Computed values

DD-PBE0 gives single hydrogen atom at an oxygen vacancy site in amorphous In-Ga-Zn oxide, cation ratio In:Ga:Zn = 4:2:3 (average over sites) (remark: a learned potential made the glass; not checked against measurements; leaves out sites that trap nothing, so probably too deep for the whole film; some of its traps are shallow in r2SCAN, and may ionise in a larger cell) a (+/-) transition level below the conduction band of -0.46 eV and a trap depth below EC of the (+1/-1) level, after any downhill migration hop in each charge state of -0.58 eV.
HSE06 gives In on Hf's site in HfZrO4 (P21) (an ordered alloy) (remark: not checked against measurements) a most positive stable charge of 1 e and a lower end of the stable charge-state range of -1 e.
ωB97X-D3(BJ) gives gaseous GaF3(OMe2)⁺ (doublet, in loosely held pieces, cation of: (dimethyl ether)trifluorogallium) a zero-point energy of 2.289 eV.
r2SCAN+rVV10 predicts that H2O adsorbed on a full inhibitor layer of acetic acid (bound by AcOH + OH* → C2H3O2* + H2O; 4.1 per nm²) on amorphous TiO2 with 4.1 OH per nm² (1.46 nm² cell) (remark: this method missed its lab check on layers' densities and losses; includes a rearrangement of the surface; one patch of a glass that a learned potential made) has a molecular adsorption energy, E(surface + molecule) − E(surface) − E(molecule) of -0.72 eV.
PBEsol at r2SCAN's lattice gives the (Si(Hf)–Nb(Hf)) defect complex in baddeleyite-type HfO2 (defect charge +1, C1 point symmetry) a mean Si–O distance (defect Si to 3 O neighbours) of 1.679 angstrom.
a mean-field microkinetic model on r2SCAN+rVV10//rev-vdW-DF2 (worse than guessing on published processes) predicts that thermal-mode ALD Ir on Ir(111) (precursor: IrH(CO)4, co-reactant: O3) (doses: 10 Pa for 2 s then 100 Pa for 10 s, with 5 s purges) (remark: this model missed its lab check; the model has no sink for the precursor's carbon, so any that stays limits growth; no sign that the precursor is stable; saturation is unsure, as dense layers rebuild the surface) has an upper edge of the ALD window within the scanned range of 50 to 400 °C of 100 °C.
ωB97M-V/SMD//B3LYP-D4 gives the aqueous Si(OH)3-CH2SiH3 + HF reaction (Si-C cleavage, SiC or SiCO cluster model) (2 extra explicit H2O, [etchant] = 1 M, associative alternative to the lowest pathway found) (remark: this method missed its lab check) an effective activation Gibbs energy at 25 °C (maximum rise above the lowest preceding minimum, reactants included) of 166.6 kJ mol⁻¹.
ωB97M-V//ωB97X-D3(BJ) gives the dissociative (e,2e) ionization of gas-phase N(OH) to N⁺ and neutral OH (remark: not checked against measurements) a minimum energy thermochemically required for the reaction at 0 K of 17.67 eV.
r2SCAN predicts that cleavage on the (100) plane of Ir-Al compound IrAl (No. 221) (cleaved between atomic layers 1.50 Å apart, one surface Al-terminated and the other Ir-terminated) has a surface broken bond density Db of 67.1 per nm² and a longitudinal modulus along the plane normal of 393 GPa.
transition-state theory with Eckart tunneling on PBE0-D3(BJ)//ωB97X-D3(BJ) predicts that the gas-phase abstraction SiBr4 + SiCl3 → SiBr3 + SiBrCl3 has a log₁₀ of the rate coefficient in cm³ molecule⁻¹ s⁻¹ at 100 °C in the high-pressure limit of -16.7, a log₁₀ of the rate coefficient in cm³ molecule⁻¹ s⁻¹ at 200 °C in the high-pressure limit of -16.2, a log₁₀ of the rate coefficient in cm³ molecule⁻¹ s⁻¹ at 300 °C in the high-pressure limit of -15.9 and a log₁₀ of the rate coefficient in cm³ molecule⁻¹ s⁻¹ at 400 °C in the high-pressure limit of -15.7.
r2SCAN-D4//ωB97X-D3(BJ) predicts that the product complex of the gas-phase protolysis Ru(EtCp)(dmpd) + CH3OH → Ru(CH3O)(EtCp) + Hdmpd (singlet; Hdmpd: 2,4-dimethyl-1,3-pentadiene, dmpd: 2,4-dimethylpentadienyl) (remark: not checked against measurements) has a ΔH(298 K) relative to separated reactants of 20.9 kJ mol⁻¹.
PBE0-D3(BJ)//ωB97X-D3(BJ) gives the ionizing electron–BH(CO) collision in the gas phase that yields the BH cation, a neutral CO fragment and 2 free electrons (remark: not checked against measurements) a minimum energy thermochemically required for the reaction at 0 K of 12.13 eV.
r2SCAN gives the point defect H(i) in hafnon (HfSiO4) (in the q = -1 charge state) (remark: such values missed their lab check) an initial-state O 1s core-level binding-energy shift relative to the perfect crystal, averaged over 2 atoms 2.0 Å from the defect center of -0.54 eV, an initial-state O 1s core-level binding-energy shift relative to the perfect crystal, averaged over 4 atoms 2.2 Å from the defect center of -0.58 eV, an initial-state O 1s core-level binding-energy shift relative to the perfect crystal, averaged over 2 atoms 3.3 Å from the defect center of -0.73 eV and an initial-state O 1s core-level binding-energy shift relative to the perfect crystal, averaged over 3 atoms 3.5 Å from the defect center of -0.22 eV.
PBEsol predicts that the band of the antisymmetric deformation of GeH3 bonded to Si (2 modes per cell) at the reacting site before the step GeH3* → GeH* + H2(g) (at two bonded surface atoms (Si-GeH3 and Si-H)) on otherwise H-covered Si(110) (1.3 nm² cell) has an intensity-weighted mean harmonic frequency of 837 cm^-1.
r2SCAN predicts that polar orthorhombic (Pca21) Hf0.5Zr0.5O2 with Al on 12.5% of the cation sites and F on 6.25% of the anion sites (stress-free, one quasi-random Hf14Zr14Al4O60F4 cell, single domain, axis 1 the long one and 3 along the polarization as counted from fluorite) (remark: not checked against measurements; a more distorted form of the stress-free polar phase is lower) has an elastic stiffness constant C44 of 78 GPa, an elastic stiffness constant C55 of 38 GPa and an elastic stiffness constant C66 of 88 GPa.
r2SCAN predicts that the (F(i)–Sn(Ga)) defect complex in InGaZnO4 (indium gallium zinc oxide) (No. 10) (Ga/Zn row ordering, q = 0) has an average Bader charge of 3 O atoms 2.0 Å from the defect center of -1.29 e, an average Bader charge of 2 Zn atoms 2.6 Å from the defect center of 1.38 e, a Bader charge on a single O atom at 2.7 Å from the defect centre of -1.30 e, a Bader charge on a single O atom at 3.0 Å from the defect centre of -1.29 e, an average Bader charge of 3 O atoms 3.1 Å from the defect center of -1.27 e and an average Bader charge of 2 In atoms 3.2 Å from the defect center of 1.94 e.